Calculated properties

compound	symmetry	theory	remark	result	experiment
PbLa2Se4	I-42d	r2SCAN+rVV10	-	density-of-states mass of the electrons 0.82 mₑ; electron mass in the lightest direction 0.30 mₑ; electron mass in the heaviest direction 0.77 mₑ; electrons' distance to the next band at their edge 0.61 eV; density-of-states mass of the holes 6.02 mₑ; hole mass in the lightest direction 1.16 mₑ	-
ZrO(SO4)	I-4m2	HSE06	-	calculated band gap 5.31 eV	-
(NO2)ClF4	C2/m	r2SCAN+D4	-	calculated least direct gap 2.39 eV	-
monoclinic SnP2S7	C2	r2SCAN	-	energy of formation -0.31 eV/atom	-
orthorhombic CrSeCl	Pmmn	r2SCAN	the magnetic order is undecided	net moment 1.00 μB/atom	-
hexagonal NaCa2Cu3Sb3	P-6m2	PBEsol	-	resistivity at 300 K of a square wire 8 nm wide 28.2 μΩ cm	-
orthorhombic cesium zinc phosphate (CsZnPO4)	Pnma	r2SCAN+rVV10	-	energy of formation -2.34 eV/atom	-
rhombohedral CaLa2GeCl4	R-3m	HSE06	-	calculated band gap 1.06 eV	-
hexagonal Zn4Ga4Mo3O16	P63mc	HSE06	-	calculated band gap 3.02 eV	-
NaCl-type tin selenide	-	r2SCAN	-	density 6.03 g/cm³; energy above competing phases 45 meV/atom; cohesive energy 3.30 eV/atom; states at Fermi level 0.01 per eV per atom	SnSe (Pnma): cohesive energy = 619 kJ/mol (heats of formation); SnSe (orthorhombic, Pnma): density = 6.174 g/cm³
hexagonal Li2CuAl3	P63/mmc	r2SCAN	-	share of sunlight that a flat surface absorbs 33 %; plasmonic quality −ε1/ε2 at 300 nm 0.93; reflectance at 300 nm 62 %; transmittance of daylight through a film 10 nm thick 21 %; contrast of the reflectance between polarisations at 300 nm 2 points; ratio of the second-greatest to the greatest of the three principal plasma energies 1	-
Nb3SeBr7	P3m1	r2SCAN+D4	-	mean width of the phonons, as a share of their frequency, in r2SCAN with dispersion forces at 300 K 1.0 %; ratio of the lattice thermal conductivity in r2SCAN with dispersion forces at 300 K in the best direction to that in the worst 6.6; free path beyond which half of the heat is carried at 300 K by the Boltzmann equation in r2SCAN 53.2 nm; mean lattice thermal conductivity with one isotope of each element at 300 K by the Boltzmann equation in r2SCAN 3.89 W/(m K); lattice thermal conductivity in r2SCAN with dispersion forces at 300 K in the best direction 5.4 W/(m K); share of the heat-carrying phonons' scattering that is by four-phonon collisions at 300 K by the Boltzmann equation in r2SCAN 4 %	-